α-cristobalite SiO2(101) with 4.9 single silanols per nm², O atom (in a molecule with no bond to the surface; bonded to C; accepting 2 H bonds from O) of intact adsorbed CF3COOH, coverage 0.61 per nm²
functional: PBEsol ΔSCF on r2SCAN+rVV10 geometries
remark: its lab check passed, but had no case like this
O 1s binding energy (referenced to the vacuum level of the adsorbate-free surface, calibrated to one measured line): 538.89 eV
O 1s CLS relative to the substrate component: 0.95 eV

OH-terminated m-HfO2(-111) (terminal OH: 2.3 nm⁻², bridging OH: 2.3 nm⁻²), surface O atom (bonded to 3 Hf, and to Hf of the adsorbate; 1.3 Å below the adsorbate-free surface's top heavy atom) beside intact adsorbed Hf(OMe)4, adsorbate coverage of 0.76 per nm²
functional: HSE06 ΔSCF on r2SCAN+rVV10 geometries
remark: its lab check passed, but had no case like this; a bond of the surface opens
O 1s binding energy (referenced to the vacuum level of the adsorbate-free surface, calibrated to one measured line): 535.37 eV
O 1s CLS relative to the substrate component: 0.18 eV

bare α-Al2O3 (0001) substrate, O atom (bonded to 2 H, and to Al of the surface) of intact adsorbed H2O, adsorbate coverage of 0.73 per nm²
functional: r2SCAN ΔSCF on r2SCAN+rVV10 geometries
O 1s binding energy (referenced to the vacuum level of the adsorbate-free surface, calibrated to one measured line): 541.04 eV
O 1s CLS relative to the substrate component: 5.70 eV
O 1s CLS in the initial-state approximation, relative to the substrate peak: 3.88 eV
final-state term of ΔE_B(O 1s) relative to the substrate peak: 1.82 eV

H-terminated Si0.5Ge0.5(100)-(2×1) (one H per dimer atom), O atom (bonded to O, and to Si of the surface; one of 2 alike) of intact adsorbed O3, adsorbate coverage of 0.82 per nm²
functional: HSE06 ΔSCF on r2SCAN+rVV10 geometries
remark: one random arrangement of the alloy; at best metastable, as a reacted form is lower; a bond of the surface opens; less sure, as electrons probably drifted into a level that the hole pulls down
O 1s binding energy (referenced to the vacuum level of the adsorbate-free surface, calibrated to one measured line): 537.11 eV

clean Mo(110), O atom (bonded to C, and to 2 Mo of the surface; one of 2 alike) of intact adsorbed CoCp(CO)2, adsorbate coverage of 0.89 per nm²
functional: RPBE ΔSCF on r2SCAN+rVV10 geometries
remark: its lab check passed, but had no case like this
O 1s binding energy (referenced to the Fermi level, calibrated to one measured line): 531.28 eV

ZnO(0001) (wurtzite, hydroxylated, 5.6 bridging OH/nm²), surface O atom (bonded to Zn, and to Sn of the adsorbate; accepting an H bond from O; 0.5 Å above the adsorbate-free surface's top heavy atom) beside the adsorbed product of the step O-H* + Sn(NMe2)4 → O-Sn(NMe2)3* + HNMe2, adsorbate coverage of 0.92 per nm²
functional: PBEsol ΔSCF on r2SCAN+rVV10 geometries
remark: its lab check passed, but had no case like this; the slab has an unscreened polarization field; the slab's own field lowers the top's lines by roughly 0.2 eV against the substrate's; the product may have lower forms
O 1s binding energy (referenced to the vacuum level of the adsorbate-free surface, calibrated to one measured line): 532.43 eV
O 1s CLS relative to the substrate component: -1.09 eV

Cl–Si(100)(2×1) with one Si–Cl bond per dimer atom, O atom (in Cl2MoO2; bonded to Mo) of reacted MoO2Cl2 (turned into Cl3MoO2 (with Cl from the slab, on Si)), adsorbate coverage of 0.85 per nm²
functional: r2SCAN ΔSCF on r2SCAN+rVV10 geometries
remark: its lab check passed, but had no case like this; other products may be lower; less sure, as electrons probably drifted into a level that the hole pulls down
O 1s binding energy (referenced to the vacuum level of the adsorbate-free surface, calibrated to one measured line): 536.78 eV

clean Ir(111), O atom (in C4CrO4; bonded to C; O-C 1.15 Å; one of 3 alike) of reacted Cr(CO)6 (split into C4CrO4 (on Ir) and 2 × CO (on Ir)), adsorbate coverage of 0.98 per nm²
functional: RPBE ΔSCF on r2SCAN+rVV10 geometries
remark: its lab check passed, but had no case like this; other products may be lower
O 1s binding energy (referenced to the Fermi level, calibrated to one measured line): 531.67 eV